DFT results

the pre-reaction complex of the gas-phase protolysis Ni(OH)Cl + H2O → Ni(OH)2 + HCl (triplet) was studied in ωB97X-D3(BJ), where its H-Cl distance (bond that the reaction forms) equals 3.53 Å and its H-Cl Mayer bond order (bond that the reaction forms) equals 0.00. the pre-reaction complex of the gas-phase protolysis Zr(NH2)3Cl + NH3 → Zr(NH2)4 + HCl (singlet) was studied in ωB97X-D3(BJ), where its H-Cl distance (bond that the reaction forms) equals 3.09 Å and its H-Cl Mayer bond order (bond that the reaction forms) equals 0.00. Within ωB97X-D3(BJ), the reactant complex of the gas-phase protolysis RhCl3 + HN(CH3)2 → Rh(N(CH3)2)Cl2 + HCl (singlet) is found to have a H-Cl distance (bond that the reaction forms) of 2.52 Å and a H-Cl Mayer bond order (bond that the reaction forms) of 0.04. the NiCl2 + PH3 → Ni(PH2)Cl + HCl protolysis transition state in the gas phase (triplet path) was studied in ωB97X-D3(BJ), where its H-Cl distance (forming bond) equals 1.44 Å and its H-Cl Mayer bond order (forming bond) equals 0.62.